DFT results

| Compound | Space group | System | Functional | Remark | Result |
|---|---|---|---|---|---|
| MoC | P-6m2, #187 | gallium impurity atoms dissolved, element-rich limits at μ_i = μ_i(pure element) or where a vacancy formation energy reaches zero, other compounds neglected | DFT (r2SCAN) | this method missed its lab check | equilibrium activation energy of diffusion by C vacancies, from its most stable site (Mo-rich) 4.01 eV; equilibrium activation energy of diffusion by C vacancies, from its most stable site (C-rich) 5.29 eV |
| HfC | Fm-3m, #225 | osmium impurity atoms dissolved, element-rich limits at μ_i = μ_i(pure element) or where a vacancy formation energy reaches zero, other compounds neglected | optB86b-vdW on r2SCAN geometries | the same calculation in r2SCAN missed its lab check | equilibrium activation energy of diffusion by C vacancies, from its most stable site (Hf-rich) 4.91 eV; equilibrium activation energy of diffusion by C vacancies, from its most stable site (C-rich) 9.16 eV |